Computed values

formula, symmetry, functional, shear elastic modulus [GPa], tensile modulus [GPa], observed
GaV2O4, I41/amd, r2SCAN+U, 73, 195, -
CaCuSb, "P63/mmc, no. 194", r2SCAN, 39, 96, -
Cu2CdSnTe3Se, "Cm, no. 8", r2SCAN+rVV10, 21, 55, -
Sr3Fe4O9, "Im-3, no. 204", r2SCAN+U, 29, 79, -
NiPd11Tl4H3, "P4mm, no. 99", r2SCAN, 46, 125, -
Fe4CoSiB2, "I4/mcm, no. 140", r2SCAN, 110, 280, -
CaMn3Pt2, P6/mmm, r2SCAN, 51, 129, -
Zr3N, "Im-3, no. 204", r2SCAN, 38, 104, -
LiMg8Mn2ScV3O15, "Cm, no. 8", r2SCAN+U, 112, 273, -
V2Fe3RuBeSi, "Pmm2, no. 25", r2SCAN, 158, 395, -
Sr2La3Ti2V2N10, "I4/mmm, no. 139", r2SCAN, 76, 193, -
TaNbIr8, Amm2, r2SCAN, 214, 532, -
VSi4C5, "I-4, no. 82", PBEsol, 118, 297, -
B33 TiNi, Cmcm, r2SCAN, 44.8, 123, "TiNi (austenite, Pm-3m): Young's modulus = 83 GPa (approximate value); TiNi (phase not stated): shear modulus = 27 GPa (parent (austenite) phase)"
ThZr2Fe9, "R-3m, no. 166", r2SCAN, 78, 196, -
NiIr6Ge14, "Im-3m, no. 229", r2SCAN, 90, 228, -